Computed values

- ordered Hg0.5Zn0.5S in P63mc: Stillinger-Weber (force field) (remark: without LO-TO splitting) highest phonon wavenumber at q = 0 (without LO–TO splitting) 450 1/cm
- ordered Sn0.5Ge0.25Si0.25O2 in Cmm2, +1% biaxial strain in the (001) plane: MACE-MPA-0 (machine-learned potential) E_strained − E_unstrained 2.004 meV/atom, mean in-plane stress σ∥ (positive = tensile) 2.948 GPa
- Hf3Ru2 in P63/m: RPBE (remark: doubtful) near-Fermi-level density of states (DOS, window half-width ≈ 0.2 eV) 0.765 states/eV per atom
- ordered W0.5Mo0.5SSe, free-standing 2D crystal: PET-MAD-S 1.6+D3(BJ) (machine-learned potential) lowest zone-centre optic mode frequency (negative when imaginary) 120.8 1/cm
- CaLiNiP2 in I-4m2: BLYP heat of formation -0.86 eV atom⁻¹
- ordered Ba0.5Ca0.5Zr0.5Ti0.5O3 in F-43m, on the lattice of BaSrZrTiO6: HSE computed band gap 3.87 eV
- CsLaCl4 in R-3m, on the lattice of CsLuCl4: SevenNet-l3i5 (machine-learned potential) Voigt–Reuss–Hill shear modulus 11.16 GPa, VRH-averaged elastic modulus E 30.22 GPa, single-crystal elastic constant C11 50.52 GPa, single-crystal elastic constant C12 33.26 GPa, single-crystal elastic constant C13 25.32 GPa, single-crystal elastic constant C33 44.94 GPa
- CdPbS2 in P4/mmm: GGA-PBE cell volume per atom 22.0 Å³/atom